Calculated properties

At the optB86b-vdW level, bilayer WSSe along the AbA BcB → AbA CaC sliding path (bottom layer S-W-Se, top layer Se-W-S, read upward) (P$_{⊥}$ = 4 GPa, sites bottom → top, anions uppercase) (remark: not checked against measurements) shows an in-plane lattice constant held at the single-layer value of 3.232 angstrom, a shift in the vacuum electrostatic potential step, Δ(V$_{above}$ − V$_{below}$) of 156.1 mV, a switchable out-of-plane polarization P_2D (half the absolute change in dipole per area) of 0.691 pC/m, a 2D elastic stiffness constant C$_{11}$ of the monolayer of 138.3 N/m and a 2D elastic stiffness constant C$_{12}$ of the monolayer of 26.7 N/m. At the transition-state theory on rev-vdW-DF2 with r2SCAN+rVV10's prefactor level, a single Bi atom adsorbed on clean GaAs(110) (remark: the same calculation in r2SCAN+rVV10 missed its lab check on barriers) shows a Γ$_{hop}$ per path in the easiest direction at 25 °C of 4.8e+06 s⁻¹, a Γ$_{hop}$ per path in the easiest direction at 100 °C of 6.1e+07 s⁻¹, a Γ$_{hop}$ per path in the easiest direction at 250 °C of 1.1e+09 s⁻¹ and a Γ$_{hop}$ per path in the easiest direction at 400 °C of 5.5e+09 s⁻¹. At the r2SCAN meta-GGA level, the recoil ejection of GeO from the surface of initially clean asymmetric-dimer Ge(100)-p(2×2) with O added to a coverage of 0.8 × 10¹⁴ atoms/cm² (kick along the outward normal to the group GeO as a whole with ligands that it shared with its neighbours, which has 2 Ge-Ge and 1 O-Ge bonds to the surface and whose Ge lies 0.07 Å below the highest atom, 1.28 nm² cell at 0 K) shows a pre-kick average length of its Ge-Ge surface bonds of 2.59 angstrom, a d(O–Ge) for the bond to the surface before the kick of 1.76 angstrom, a r(Ge–O) within the group, before the kick of 1.86 angstrom and a sum of Bader charges over the group's atoms prior to recoil of -0.53 e. At the HSE06 ΔSCF on r2SCAN geometries level, an O atom (of a hydroxyl; neighbours Ga at 1.88 Å (which has 4 O), In at 2.12 Å (6 O); H at 0.994 Å; 0.99 Å from the defect) at interstitial H (charge +1; as a hydroxyl; nearest metals Ga at 2.5 Å, In at 2.7 Å, In at 2.7 Å, Ga at 2.8 Å and In at 3.1 Å) in amorphous In-Ga oxide (In:Ga = 1:1) (remark: a learned potential made the glass; without the cell's charged background, about 0.2 eV higher per unit of positive charge) shows an O 1s core-level binding energy shift relative to the O average in the defect-free film of 0.91 eV. At the RPBE//r2SCAN+rVV10 level, the reaction Si2H6(g) + Cl* → SiH3* + SiH3Cl(g) (exchange with a surface group; the two bonds swap partners) at a surface Sn atom next to Ge on chlorine-passivated germanium (001) surface with 2×1 periodicity (surface supercell of 2.56 nm²) (remark: not checked against measurements) shows an E$_{a}$ (relative to the adsorbed state) of 2.11 eV, an E$_{TS}$ − E(separated reactants) of 2.71 eV, a reverse reaction barrier relative to the adsorbed product state of 2.31 eV and an overall reaction barrier, maximum energy rise from any state to a subsequent state, including product desorption of 2.71 eV. At the HSE06 at r2SCAN's lattice level, the Mg-S pair ($\mathrm{Mg_{Hf}}$–$\mathrm{S_{O}}$) in monoclinic HfO$_{2}$ (P2$_{1}$/c) (q = +4, 3-coordinate O site, point group C1) shows an average S–O bond length over 2 bonds to the defect S of 1.512 angstrom. At the RPBE level, La diffusion along the Σ5 (210)[001] symmetric tilt grain boundary in fcc Rh (remark: the same calculation in r2SCAN missed its lab check) shows a segregation energy relative to the most stable site in bulk Rh (negative = favourable) of -3.11 eV. At the DD-PBE0 on HSE06 geometries level, Zn substituting for Mg ($\mathrm{Zn_{Mg}}$) in MgO (charge +1, spin 1/2, about D2h symmetry, nucleus: O with 1 Zn at 2.07 Å and 5 Mg at 2.11 to 2.16 Å, 2.9 Å from the atom with the most spin, mean of 2 alike) shows a ¹⁷O isotropic hyperfine coupling constant of -16.6 MHz, a ¹⁷O anisotropic hfi parameter (A∥ − a)/2 of -23.3 MHz, a ¹⁷O quadrupole coupling constant of -4.33 MHz and a site spin magnetisation (Voronoi-cell integration) of 0.138 electrons. According to LDA on r2SCAN+rVV10 geometries, tetragonal P4mm PbTiO$_{3}$ (001) grown on a SrO-terminated SrRuO$_{3}$(001) bottom electrode and capped with a Pd(001) top electrode, in short circuit (17 cation planes thick, ending in TiO2, cubic perovskite SrRuO3 and fcc Pd strained to fit the film, abrupt single-domain model) (remark: not checked against measurements) has an energy difference between polarization states (up minus down) of 0.08 J m-2. At the r2SCAN meta-GGA level, the C-vacancy pair ($\mathrm{C_{Si}}$–$\mathrm{V_{O}}$) in alpha-quartz SiO$_{2}$ (total magnetic moment 0 μB for q = +2 and 1 μB for q = +1, metastable configuration at q = +1) (remark: one charge is never the lowest (negative U); an unsure charge correction; such values missed their lab check) shows a reorganization energy in charge state +2, from the optimized geometry of charge state +1 of 2.61 eV, a S (q = +2, from the q = +1 geometry) of 46, an accepting-mode phonon energy ħΩ for charge state +2, along the +2/+1 configuration coordinate of 53 meV, a reorganization energy in charge state +1, from the optimized geometry of charge state +2 of 1.94 eV, a S (q = +1, from the q = +2 geometry) of 29 and an accepting-mode phonon energy ħΩ for charge state +1, along the +2/+1 configuration coordinate of 60 meV. According to ωB97M-V/SMD//B3LYP-D4, hydrolytic cleavage of the silicon–germanium bond of the SiGe model compound Si(OH)$_{2}$F-GeH$_{3}$ by H2O in an aqueous medium (extra explicit H2O: 3, medium: pure water, mechanism: associative) (remark: this method missed its lab check) has an electronic energy of the product complex relative to the isolated reactants of -126.3 kJ mol⁻¹. According to rev-vdW-DF2, an ordered monolayer of the phosphonic acid C11H23O3P (R-PO(OH)2 → RPO3H* + ½ H2, R = undec-10-enyl) on (110) face of bare tungsten (molecular coverage 4.04 nm⁻², 2 per periodic cell) (remark: this kind of calculation missed its lab check; such changes were mostly too negative) has a ΔΦ of -2.64 eV. At the HISS level, Os substituting for Al ($\mathrm{Os_{Al}}$) in AlN (spin state with total moment 1 μB for defect charge 0 and 2 μB for defect charge -1) (remark: such barriers missed their lab check, and real ones can be far lower) shows a classical barrier for electron capture at charge state 0 (configuration-coordinate diagram) of 0.88 eV and a Marcus-theory energy barrier to electron capture, initial charge 0 of 0.80 eV. At the r2SCAN+rVV10 level, the reaction O(surface) + 2 HF(g) → 2 F(surface) + H2O(g) on initially clean α-Al$_{2}$O$_{3}$(0001) after 1:2 replacement of oxygen by fluorine (10.2 O nm⁻² replaced) (cell area 1.37 nm²) (remark: not checked against measurements; a rebuilt layer, which a real surface needn't reach) shows a mean ΔE$_{rxn}$ from 7.3 nm⁻² up to this coverage of -1.37 eV. At the HSE06 hybrid DFT level, Au on Ge's site in rutile GeO2 (P42/mnm) (in its lowest form at each charge) (remark: not checked against measurements) shows an acceptor level (0/-) above E$_{v}$ of 2.70 eV, a linear pressure coefficient of ε(0/-1) − E$_{VBM}$ of 13 meV/GPa and a d[E$_{C}$ − ε(0/-1)]/dP of 39 meV/GPa. According to ωB97M-V//ωB97X-D3(BJ), the gas-phase oxidative addition of N₂H₄ to IrCl₃ to form Ir(NH₂)₂Cl₃ (remark: this method missed its lab check on transition metals' reaction enthalpies; strong spin-orbit coupling is left out) has a Δ$_{r}$H(298 K) of -271.7 kJ mol⁻¹, a reaction free energy ΔG at 100 °C and 1 bar of -196.9 kJ mol⁻¹, a reaction free energy ΔG at 200 °C and 1 bar of -177.6 kJ mol⁻¹, a reaction free energy ΔG at 300 °C and 1 bar of -158.7 kJ mol⁻¹ and a reaction free energy ΔG at 400 °C and 1 bar of -140.2 kJ mol⁻¹. At the r2SCAN+rVV10 level, a surface Ir atom (bonded to 9 Ir, and to O of the adsorbate; 1.2 Å below the adsorbate-free surface's top heavy atom) beside intact adsorbed tBuOH on Ir(111), with a quarter layer of O in fcc hollows (2×2) (coverage 0.98 per nm²) shows a d$_{min}$(Ir–Ir) of 2.71 angstrom, a longest Ir–Ir bond length of 2.74 angstrom and a d(Ir–O_ads) of 2.22 angstrom. At the r2SCAN+rVV10 level, wurtzite AlN with In on 8.33% of the cation sites and Y on 8.33% of the cation sites (stress-free, one quasi-random Al40In4Y4N48 cell, uniform polarization reversal through the layered hexagonal structure) (remark: not checked against measurements) shows a ferroelectric switching barrier of 263.5 meV per formula unit, an end-point energy difference of the switching path (final minus initial) at fixed dopant arrangement of 4.7 meV per formula unit and a spontaneous polarisation along c, taken as half the switched charge of 125.4 μC/cm². According to harmonic transition-state theory on optB88-vdW//rev-vdW-DF2, Co(CH$_{3}$NC(CH$_{3}$)NCH$_{2}$)(Me-amd)* → Co(Me-amd)* + CH$_{3}$NC(CH$_{3}$)NCH$_{2}$* on the Co/Si-terminated CoSi$_{2}$(110) surface (Me-amd: N,N'-dimethylacetamidinate) (remark: the same calculation in rev-vdW-DF2 missed its lab check on barriers) has a log₁₀ of the forward rate constant k$_{f}$ (s⁻¹) at 200 °C of 10.3, a log₁₀ of the forward rate constant k$_{f}$ (s⁻¹) at 300 °C of 11.1, a log₁₀ of the forward rate constant k$_{f}$ (s⁻¹) at 400 °C of 11.7 and a 300 °C reverse rate constant per site at unit coverages, log10(k/s⁻¹) of -9.4. According to RPBE on rescaled rev-vdW-DF2 geometries, Rh in place of one Si atom 0.3 Å below the Si-terminated C49-TiSi2(021) surface (axes a < c < b) (remark: the same calculation in rev-vdW-DF2 missed its lab check on pure metals; the real surface would probably be partly covered by its own adatoms) has an E$_{sub}$ (Rh replacing Si, solid Rh and Si as references) of -0.34 eV and an energy change on moving the impurity to this site from an equivalent site 5.1 Å below the surface of -0.30 eV. At the optB86b-vdW on r2SCAN geometries level, Ir substituting for Al ($\mathrm{Ir_{Al}}$) in ScAl (Pm$\bar{3}$m) (remark: not checked against measurements) shows an Ir impurity formation energy, referenced to bulk Ir and bulk Al of -1.16 eV. At the PBEsol on HSE06 geometries level, the La-Y pair ($\mathrm{La_{Hf}}$–$\mathrm{Y_{Zr}}$) in HfZrO$_{4}$ (Pc) (polar orthorhombic phase, Hf and Zr in alternate (001) planes, charge -1, spin 1/2, about C1 symmetry, nucleus: La with 8 O at 2.22 to 3.07 Å, part of the defect, 4.71 Å from the atom with the most spin) (remark: this charge is never the stable one; the defect's images may have set the spin's place; the isotropic part lacks core polarization) shows an A$_{iso}$(¹³⁹La) of 17.8 MHz and a lanthanum-139 axial hyperfine parameter b (with A∥ = a + 2b) of 23.1 MHz. At the r2SCAN on r2SCAN+rVV10 geometries level, a Ru atom (bonded to 7 C, and to N and Si of the surface) of intact adsorbed RuCp2 on bare β-Si3N4(0001) (coverage 0.67 per nm²) (remark: the surface is metastable, as it has a lower form; partly dissociated, with a bond stretched by over 18%) shows a Bader charge on Ru in the ground state of 0.42 e. According to HSE06 hybrid DFT, Ca on Ga's site next to Ti on Ga's site in beta-Ga2O3 (C2/m) (charge +1, spin 1/2, on the Ga site with 6 O at a mean 2.00 Å and the Ga site with 6 O at a mean 2.00 Å, about C1 symmetry, nucleus: Ti with 6 O at 1.81 to 2.11 Å, part of the defect, 5.12 Å from the atom with the most spin) (remark: transition-metal guests' couplings missed their lab check) has a principal value of A(⁴⁷Ti) with the smallest magnitude of 0.03 MHz, a ⁴⁷Ti principal hyperfine coupling constant (intermediate in magnitude) of 0.03 MHz, a ⁴⁷Ti hyperfine matrix eigenvalue with the largest absolute value of -0.05 MHz and a core-polarization contribution to the ⁴⁷Ti isotropic hyperfine coupling of -0.01 MHz. According to optB88-vdW//PBE0-D3(BJ), the gas-phase reaction CF2C(OH)CHC(CF3)OH → CF2CCHC(CF3)O + H2O (remark: not checked against measurements) has a Δ$_{r}$H(298 K) of 112.1 kJ mol⁻¹. At the HISS level, a Si dangling bond (backed by three N) with P in place of the Si near the interface of Si3N4 on the polar faces of GaN (5.1 Å into the amorphous Si3N4 from interface 2, the N face, (000-1), of GaN against Si3N4) (remark: one site in one model; the defect moves or rebonds away from this site; the same calculation in HSE06 missed its lab check) shows a defect transition level (+2/0) above E$_{V}$ of GaN of 1.42 eV. According to r2SCAN meta-GGA, the Al-vacancy pair ($\mathrm{Al_{Si}}$–$\mathrm{V_{C}}$) in 4H-SiC (4H polytype, -1 charge state, C site with 4 Si neighbors at 1.88–1.90 Å and Si site with 4 C neighbors at 1.88–1.89 Å) (remark: such values missed their lab check; the ground state's spin is unsure) has an initial-state C 1s core-level binding energy shift relative to the pristine crystal for an atom 2.4 Å from the defect center of -0.70 eV, an initial-state C 1s core-level shift (CLS) in binding energy vs. pristine bulk, mean over 2 atoms 2.5 Å from the defect centre of -0.91 eV, an initial-state C 1s core-level binding energy shift relative to the pristine crystal for an atom 3.0 Å from the defect center of -0.60 eV, an initial-state C 1s core-level shift (CLS) in binding energy vs. pristine bulk, mean over 2 atoms 3.1 Å from the defect centre of 0.01 eV, an initial-state C 1s core-level shift (CLS) in binding energy vs. pristine bulk, mean over 2 atoms 3.6 Å from the defect centre of -0.30 eV and an initial-state C 1s core-level binding energy shift relative to the pristine crystal for an atom 3.8 Å from the defect center of -0.18 eV. According to r2SCAN meta-GGA, an O atom (bonded to 1 Ga and 3 Zn; 2.85 Å from the defect) at interstitial H (charge +1; as a hydroxyl; nearest metals Zn at 2.3 Å, Ga at 2.5 Å, Ga at 2.6 Å, In at 2.6 Å and In at 2.9 Å) in amorphous 2:1:3 indium-gallium-zinc oxide (remark: such values missed their lab check; a learned potential made the glass) has a C_Q(¹⁷O) of -2.83 MHz and an electric-field-gradient (EFG) asymmetry η of 0.82. According to optB86b-vdW, single-layer GaS stacked on polar single-layer CuInP$_{2}$S$_{6}$ (commensurate √3×√3/1×1 stack, 30° relative rotation, matching strain applied to the polar layer, its dipole moment directed away from GaS, which faces its copper-free side) (remark: not checked against measurements; this method probably binds layers somewhat too strongly) has an interlayer binding energy of 19.04 meV/Å². According to harmonic transition-state theory on optB88-vdW//rev-vdW-DF2, Pt(CH$_{2}$CCH$_{2}$)* → Pt* + CH$_{2}$CCH$_{2}$* on the Pt(111) surface (remark: the same calculation in rev-vdW-DF2 missed its lab check on barriers; the saddle has no imaginary mode on a rigid slab) has a log₁₀ of the forward rate constant k$_{f}$ (s⁻¹) at 200 °C of 5.7, a log₁₀ of the forward rate constant k$_{f}$ (s⁻¹) at 300 °C of 6.9, a log₁₀ of the forward rate constant k$_{f}$ (s⁻¹) at 400 °C of 7.8 and a 300 °C reverse rate constant per site at unit coverages, log10(k/s⁻¹) of 9.6. According to r2SCAN meta-GGA, vacancy-assisted Cd migration in RuAl (Pm$\bar{3}$m) (on the Al sublattice, in a pair with one Al vacancy) (remark: not checked against measurements; a structure wasn't relaxed in its final electronic state; the vacancy wasn't relaxed in its final electronic state; in the lowest pair an atom of Ru has filled the Al vacancy and left its own site empty) has a solute–vacancy binding energy (positive = attractive) of 0.57 eV. At the optB88-vdW//rev-vdW-DF2 level, HCl on the Al/Ni-terminated (110) surface of NiAl at an initial H coverage of 12.8 atoms nm⁻² (A = 0.94 nm²) (remark: the same calculation in rev-vdW-DF2 missed its lab check on clean surfaces) shows an adsorption energy (negative values indicate binding) of -0.26 eV and a change in adsorption energy relative to the clean surface (positive = weaker binding) of 0.01 eV.